First-principles data

| crystal | space group | system | functional | remark | result |
|---|---|---|---|---|---|
| inward-diffusion transition state of N at the ferromagnetic Co(0001) surface | - | adsorbed nitrogen at 10.5 atoms per nm² (5 per cell), only the most loosely bound atom going subsurface, between its most favorable sites on the surface and at most 2.15 Å below it | rev-vdW-DF2 | - | lower transverse-mode frequency of nitrogen in the rigid-lattice approximation 733 1/cm; wavenumber ν̃ of the higher of two localised N modes across the path in a static lattice 883 1/cm |
| Zr in place of Hf at the 180° domain wall on (010) in polar orthorhombic (Pca21) HfO2 | - | with the tetragonal pattern kept and the polar layers in register, charge 0, defect at (0, 0, 0) of the non-polar parent's cell, one defect per 53 Å² of wall, wall moving with oxygen staying in its cation tetrahedron | LDA on r2SCAN+rVV10 geometries | not checked against measurements; may be far too low, as this method favours a form midway through the step | barrier to the wall stepping through the defect in the more favourable direction 0.150 eV; ΔE‡ of the domain-wall step through the defect, harder direction 0.185 eV; ΔE‡ for motion of the undefected domain wall, same area of wall 0.191 eV |
| the reaction (CH3)2NNH2* → N(CH3)2* + NH2* on Ir(111) precovered with 2.9 CH2CHCH2 per nm² | - | 1.03 nm² cell | harmonic transition-state theory on optB88-vdW//rev-vdW-DF2 | the same calculation in rev-vdW-DF2 missed its lab check on clean surfaces' barriers; the layer rearranges into a higher form than its reference, and a lower one may exist; any barrier to entering the layer is left out; may be too fast, as any rise to the separated fragments isn't counted | log10(reaction probability per collision from the gas) at 300 °C, site blocking by the layer ignored 0.0 |
| amorphous Si₃N₄ functionalized with NH₂ (4.3/nm²) and NH (4.3/nm²) | - | etch step (*N)2(*NH)Si(NH2) + HF(g) + H2O(g) → (*N)(*NH)SiF(NH2) + *NH + H2O(g) (HF breaking the Si-N back bond (to *N), with H2O as the proton's relay), four-coordinate Si site, Si-N = 1.71/1.71/1.81/1.85 Å in the initial state, 1.81 Å bond dissociates, 1.16 nm² periodic cell | HSE06-D3(BJ)//r2SCAN+rVV10 | its edge-sharing tetrahedra may be unusually reactive; one patch of a glass that a learned potential made; one site of one small amorphous model; the surface is metastable, as it has a lower form | calculated electronic band gap of the thin slab model at the end of the step, including surface states, with any evolved gas removed 4.36 eV; highest occupied energy level of the slab relative to vacuum after the reaction step and removal of any gaseous product -5.30 eV; lowest unoccupied energy level of the slab relative to vacuum after the reaction step and removal of any gaseous product -0.94 eV |
| AlF₂ on aluminum-terminated D0₂₃-structured ZrAl₃(110) | - | - | rev-vdW-DF2 | - | shortest Al–Zr bond length between adsorbate and surface 2.75 Å; nearest-neighbor distance from adsorbate Al to surface Al 2.81 Å; shortest F–Al bond length between adsorbate and surface 1.90 Å; longest intra-adsorbate Al-F bond length 1.84 Å |
| amorphous In-Ga-Zn oxide (In:Ga:Zn = 1:1:2) | - | O atom (bonded to 1 In, 1 Ga and 2 Zn; to 1 In and 2 Zn without the defect; 2.49 Å from the defect) at an O vacancy with one H 4.8 Å away (charge -1; as H on metal; the missing O was bonded to 1 In and 2 Zn; the metals nearest to the vacant site are In at 1.4 Å, Zn at 2.0 Å, Zn at 2.5 Å, Zn at 3.1 Å and Zn at 3.3 Å) | r2SCAN | such values missed their lab check; a learned potential made the glass; metals trap two of the electrons, and in HSE06 such forms are almost never as stable as charge +1 | ¹⁷O quadrupole coupling C_Q (eQV_zz/h) -1.60 MHz; asymmetry η_Q of the quadrupole coupling tensor 0.24 |
| initially bare CoSi2(111), ending in a Si-Co-Si trilayer, after adsorbing 0.9 N per nm² | - | 1.10 nm² cell | r2SCAN+rVV10 | a rebuilt layer, which a real surface needn't reach; r2SCAN+rVV10's magnetism here may be an artefact | mean QTAIM charge of added N bound to 1 Co and 3 Si -2.08 e; mean N-Si bond length for added N bonded to 1 Co and 3 Si 1.901 Å; ⟨d_N–Co⟩ for added N with 1 Co and 3 Si neighbors 1.868 Å |
| m-zirconium dioxide | - | tin atom occupying a zirconium lattice site | HSE06 | - | d_min(Sn–O), q = 0 2.04 Å; tin displacement from the lattice site in the 0 charge state 0.06 Å; d_min(Sn–O), q = -2 2.15 Å; tin displacement from the lattice site in the -2 charge state 0.13 Å |
| Ru_6/GaN(101̄0) (clean surface) | - | minimum-energy configuration found, non-reacted with the surface | PBEsol | the same calculation in r2SCAN+rVV10 missed its lab check; the intact adatom is only metastable; a larger cell may hold a lower, longer shape; the program warned about an electronic state; the flat form isn't level | energy cost of splitting off one atom as an isolated adatom 2.72 eV |
| YAG (yttrium aluminum garnet) | Ia3̄d | cerium atom occupying an yttrium lattice site | r2SCAN with HSE06 band edges | a further charge may be stable; not checked against measurements | most positive stable charge 1 e |
| luzonite-type Ga₀.₇₅Al₀.₂₅As | - | silicon interstitial, chemically ordered alloy | HSE06 | a charge may not be stable; a lower state may be missing; a further charge may be stable; this method missed its lab check | lowest stable defect charge state -2 e |
| the aqueous cleavage of the Ge-H bond of GeH2(GeH3)-H (a cluster model of germanium) by water (helped by H3PO4) | - | 3 further explicit waters, etchant at 1 mol/L, direct path with no adduct | ωB97M-V/SMD//B3LYP-D4 | this method missed its lab check; the change with temperature is unreliable; ωB97M-V's barriers for Ge and SiGe are far above those from measured etch rates | ΔG‡(80 °C, largest rise from reactants or any earlier minimum) 165.4 kJ/mol; log10 of the pseudo-first-order Eyring rate constant per bond in s⁻¹ at 80 °C and 1 mol/L etchant -11.6; ΔG‡(160 °C, largest rise from reactants or any earlier minimum) 179.8 kJ/mol; log10 of the pseudo-first-order Eyring rate constant per bond in s⁻¹ at 160 °C and 1 mol/L etchant -8.7 |